Computed values

compound & symmetry & case & functional & remark & result \\
\hline
short-circuited SrNbO3/PbZr0.5Ti0.5O3/SrNbO3 (001) capacitor with a tetragonal P4mm film and NbO2-terminated electrodes & - & 17 cation planes thick, ending in PbO, ordered alloy, cubic perovskite SrNbO3 strained to fit the film, abrupt single-domain model & PBEsol on r2SCAN+rVV10 geometries & the same calculation in HSE06 missed its lab check; sensitive to spin; carriers spilled into the film in r2SCAN+rVV10, so barriers and fields reflect a pinned band edge, not the interface & electron barrier height for polarization directed away from the interface 0.08 eV; EC − EF at the interface that the polarisation points towards -0.36 eV; hole barrier height for polarization directed away from the interface 2.32 eV; hole Schottky barrier height with polarization pointing toward the interface 2.76 eV \\
the aqueous cleavage of the Ti-N bond of Ti(NH2)3-NHTi(NH2)3 (a cluster model of a nitrogen-rich nitride of Ti) by water & - & 3 further explicit waters, in pure water, hydrolysis & ωB97M-V/SMD//B3LYP-D4 & this method missed its lab check; includes the metal's uptake of water; the metal may hold too few waters; forms with a further bridge, which can be much lower, were left out & ΔEel(separated reactants → reactant complex) -429.9 kJ mol⁻¹; ΔE_elec(TS, Ti–N cleavage) vs. separated reactants -396.8 kJ mol⁻¹; relative electronic energy of the product complex (separated reactants set to zero) -470.5 kJ mol⁻¹ \\
product complex of the gas-phase protolysis Ru(dmpd)2 + HCl → Ru(dmpd)Cl + Hdmpd & - & singlet; Hdmpd: 2,4-dimethyl-1,3-pentadiene, dmpd: 2,4-dimethylpentadienyl & PW6B95-D3(BJ)//ωB97X-D3(BJ) & not checked against measurements & H_rel (298 K, separated reactants as zero) -58.9 kJ mol⁻¹ \\
Si-terminated C54 TiSi2(010) under a thin melt-quenched SiO2 layer & - & layer of 39 atoms per nm², mean of 2 samples, cut with its top layer 0.72 Å above the next (Ti) layer, 163 Å² surface cell, with a the shortest axis and c the longest & LAK + Boltzmann transport & the same calculation in r2SCAN missed its lab check on pure metals; a learned potential made the layer; the bare face reconstructs in this cell & drift-momentum loss fraction 1 − p on electron scattering (specular = 0) 0.798; one surface's contribution to (ρ − ρ0)d in a thick film, averaged over all current directions 15.46 μΩ cm nm; dρ/d(1/t) per surface in the thick-film limit, J ∥ [100] 14.98 μΩ cm nm; dρ/d(1/t) per surface in the thick-film limit, J ∥ [001] 15.97 μΩ cm nm \\
gaseous PtBr3⁻ & - & singlet, anion of: platinum tribromide & PBE0-D3(BJ)//ωB97X-D3(BJ) & - & E(triplet) − E(singlet) 0.30 eV \\
gas-phase dissociative electron attachment e⁻ + BH2Ph → BHPh + H⁻ & - & - & CCSD(T)//ωB97X-D3(BJ) & not checked against measurements & thermodynamic energy threshold E_thr at 0 K 3.78 eV \\
gaseous Ru(dmbd) & - & name: (2,3-dimethylbutadiene)ruthenium & binary-encounter-Bethe (BEB) theory on Hartree-Fock orbitals with an ωB97M-V threshold & not checked against measurements; Hartree-Fock's electronic state may differ from DFT's & total EI cross section (50 eV) 23.3 Å²; total EI cross section (70 eV) 24.2 Å²; total EI cross section (100 eV) 23.2 Å²; total EI cross section (200 eV) 18.2 Å²; total EI cross section (500 eV) 10.6 Å²; total EI cross section (1000 eV) 6.43 Å² \\
amorphous Si3N4 with NH2 and NH (rearranged, 5.2 HCl adsorbed per nm²) & - & surface area of 1.16 nm² per cell & RPBE//r2SCAN+rVV10 & a rebuilt layer, which a real surface needn't reach; one patch of a glass that a learned potential made & change in the vacuum level from the unmodified surface, with potentials aligned deep in the slab 0.69 eV \\
gaseous Re(O)Me & - & name: methyloxorhenium & ωB97M-V without VV10//ωB97X-D3(BJ) & not checked against measurements & mean static electronic polarisability 9.64 Å3 \\
ruthenium & P63/mmc, #194 & compressed along the [2-1-10] axis, cell otherwise free to relax & DFT-r2SCAN & - & ε_trans along [0001] at ε_axial = −0.8% 0.2 %; ε_trans along [0001] at ε_axial = −2% 0.4 %; ε_trans along [0001] at ε_axial = −4% 0.8 %; ε_trans along [0001] at ε_axial = −6% 1.2 %; ε_trans along [0001] at ε_axial = −8% 1.7 %; ε_trans along [0001] at ε_axial = −10% 2.3 % \\
Al0.83Sc0.17N (wurtzite), Ga content 33.3% of cation sites & - & 0 GPa, one Al24Ga16Sc8N48 quasirandom supercell, lowest of the unconstrained ferroelectric switching paths found, 48 formula units & DFT-r2SCAN & not checked against measurements & barrier height for polarization switching 90.5 meV per formula unit \\
cyclo[CH(CH3)CH2CH2CH2CH2]* → cyclo[C(CH3)CH2CH2CH2CH2]* + H* on Al/Sc-terminated Al3Sc(111) & - & - & rev-vdW-DF2 & - & TS C···H distance (bond cleavage) 1.94 angstrom; modulus of the imaginary harmonic frequency of the transition structure on a rigid slab 375 cm^-1; net adsorbate charge at the transition state from Bader analysis -0.95 e; E_ZPE(TS) − E_ZPE(IS) -0.23 eV \\